compound  system  functional  remark  G(reactant complex) − G(separated reactants) at 25 °C [kJ mol⁻¹]  ΔG‡(TS1) vs. separated reactants (Si–O formation, 25 °C) [kJ mol⁻¹]  free-energy difference at 25 °C (first intermediate, an adduct, minus separated reactants) [kJ mol⁻¹]  TS2 free energy referenced to the free reactants (H-transfer step, T = 25 °C) [kJ mol⁻¹]  ΔG of the second intermediate vs. separated reactants (adduct, 25 °C) [kJ mol⁻¹]  free energy of the third transition state (Si-O bond breaking) with respect to the isolated reactants at 25 °C [kJ mol⁻¹]
aqueous reaction in which water splits the Si-O bond of SiF<sub>3</sub>-OPO(OH)<sub>2</sub> (a molecular model of phosphosilicate glass)  associative route in pure H₂O, 3 explicit waters in addition to the reactants  r²SCAN-D4/SMD//B3LYP-D4  this method missed its lab check  -26.8  -10.6  -35.6  -32.8  -46.7  -28.9